crystal  space group  case  functional  remark  result  experimental value
Y3ScGeBiTe2  Pm  -  PET-OMat-S (machine-learned potential)  -  cell volume per atom 28.3 Å3/atom  -
Ag5 F4 I1  I4/m  (001) plane strained biaxially by +1.5%  DFT-PBEsol  -  cell volume per atom 17.0 Å3/atom  -
Al2 C1 Si1  R-3m  -  DFT-PBEsol  -  ΔH_f 0.11 eV atom⁻¹  -
TiFeRhGe  F-43m  -  DFT-r2SCAN  -  lowest q = 0 optical phonon frequency ν_opt (minus sign if imaginary) 191.1 cm-1  -
Mn1 N2 W1  P6_3/mmc  -  DFT-r2SCAN  doubtful  C33 553.6 GPa; C44 62.03 GPa; orbital part of the moment on the most strongly magnetic element 0.006 Bohr magnetons; Poisson's ratio (Voigt–Reuss–Hill average) 0.298; polycrystalline longitudinal elastic wave velocity v_l 6.366 km/s; transverse wave speed c_T in a polycrystalline solid 3.416 km/s  -
WCl6  R-3  +6.75% shear strain between [1-100] and [11-20]  mTASK  doubtful  harmonic mean of the directional hole effective masses 3.609 m_e  -
VFe2Pt2  C2/m  -1% uniaxial strain along [010]  DFT-PBEsol  doubtful  distance from iron to the furthest atom in its first coordination sphere 2.697 Å; ⟨ε_⊥⟩ 0.406 %  -
Hg1 P1 Sb1  R3m  -  vdW-DF-C09  -  G_VRH 17.97 GPa; Young's modulus (Voigt–Reuss–Hill average) 48.00 GPa; C11 80.88 GPa; C12 46.79 GPa; C13 32.42 GPa; C33 62.45 GPa  -
Sc2GeCl2  R-3m  -  r²SCAN+D3(BJ)  -  ΔH_f -1.79 eV atom⁻¹  -
Al7 As2 P5  I-4m2  -  MS-PBEl  doubtful: it includes the strain energy of another functional's geometry  ΔH_f -0.66 eV atom⁻¹  -
Ti5 W1 Zn2  I4/mmm  -  DFT-r2SCAN  -  N(E) within ~0.2 eV of E_F 1.274 states/eV per atom  -
NbTiSnS6  P3m1  -  PBEsol+DMFT  -  long-time d-shell moment in the paramagnet (maximum over sites) 0.202 Bohr magnetons; largest instantaneous d-electron local moment 1.681 Bohr magnetons; quasiparticle mass renormalisation 1.143  -
Ba1 O3 Ti1  Pm-3m  pressurized to 12 GPa  rigid-ion Morse (force field)  -  G_VRH 108.7 GPa; Young's modulus (Voigt–Reuss–Hill average) 279.4 GPa; C11 309.4 GPa; C12 171.1 GPa; C44 147.1 GPa; Poisson's ratio (Voigt–Reuss–Hill average) 0.286  Ba1 O3 Ti1 (P4mm) at ambient pressure: Poisson's ratio 0.325 (298 K); Ba1 O3 Ti1 (cubic, Pm-3m) at ambient pressure: Young's modulus 120 GPa (ceramic, above Tc), C11 214 GPa, C12 140 GPa, C44 108 GPa (single crystal, paraelectric phase); Ba1 O3 Ti1 (tetragonal, P4mm) at ambient pressure: shear modulus 67 GPa (293 K, polycrystal average from single-crystal data)
Sb1 Se2  C2/m  initial structure: C2  r²SCAN+D3(BJ)  -  cell volume per atom 27.3 Å3/atom  -
Ba1 H1 N1 Sr1  Cm  (010) plane strained biaxially by -2%  DFT-r2SCAN  -  distance from nitrogen to the furthest atom in its first coordination sphere 2.707 Å; (010) out-of-plane strain 1.125 %  -
As4 Ir1 Rh3 Ti4  P-43m  keeping the Hf4IrRh3As4 lattice  MN15-L  -  electron effective mass m* 2.55 m_e  -
C14H12F4I2N2  P2_1/c  -  r²SCAN-L  -  harmonic mean of the directional hole effective masses 3.787 m_e  -
N4 Rb2 Ti1 W1  I-4  (001) plane strained biaxially by +2%  DFT-PBEsol  -  cell volume per atom 18.7 Å3/atom  -
CdI2-type SiS2  P-3m1  -  HSE06+D3  -  calculated band gap E_g 2.27 eV  -
Ni1 Pb2 Y1  Cmcm  -  DFT-PBEsol  -  cell volume per atom 23.5 Å3/atom  -
Ca1 O4 Sc2  Pnma  -  DFT-r2SCAN  -  distance from scandium to the furthest atom in its first coordination sphere 2.183 Å  -
Al1 As2 In4 N3  Cm  keeping the In4AlN3P2 lattice  HISS  -  N(E) within ~0.2 eV of E_F 0.028 states/eV per atom  -
Zr4SiCdC2  P-6m2  -  rSCAN  doubtful: it includes the strain energy of another functional's geometry  ΔH_f -0.78 eV atom⁻¹  -
HgZnSe2  Cm  Pm order with 50% unlike pairs  DFT-r2SCAN  -  cell volume per atom 26.0 Å3/atom  -